| crystal | space group | case | method | remark | substitution energy [eV] |
|---|---|---|---|---|---|
| Zr3In2Al | P4/mmm | Zn substituting for Al, 1 in 4 | PET-OMat-S (machine-learned potential) | - | 0.45 |
| cubic double perovskite strontium aluminum niobate | - | Ir_Al center, 1 out of 4 | r2SCAN+D3(BJ)-ATM | - | 6.93 |
| tetragonal WCdBa₂O₆ | I4/m, #87 | Sr_Ba center, 1 out of 6 | SOGGA | doubtful: it includes the strain energy of another functional's geometry | 0.29 |
| YbNi5 | P6/mmm | Fe substituting for Ni (8-fold site), 1 in 30 | r2SCAN | doubtful: it includes the strain energy of another functional's geometry | 0.18 |
| Ca3Mg2Al7 | C2/m | Ga substituting for Al (6-fold site), 1 in 21 | OFR2 | doubtful: it includes the strain energy of another functional's geometry | -0.10 |
| cubic BaZrO3 | Pm-3m | Ti substituting for Zr, 1 in 8 | r2SCAN | - | 1.20 |
| rhombohedral Ni₃CoGeSi₃ | R3, #146 | Al_Ge center, 1 out of 4 | r2SCAN+rVV10 | - | -1.68 |
| PtPd4InGe | P4/mmm | Ag substituting for Pt, 1 in 4 | PET-OMat-S (machine-learned potential) | - | 0.21 |